Calculated properties

DFT (r2SCAN) predicts that BaZnIn₂Al in I4̄m2 has a bare conduction-electron plasma energy E_p of 4.50 eV, a minimum Drude plasma frequency over polarization directions of 3.66 eV, a lowest plasmon energy of 11.00 eV, a localized surface plasmon resonance quality factor −ε_1/ε_2 at 633 nm of 0.04, a solar absorptance of an opaque sample of 41 % and a VLT (10 nm film) of 19 %.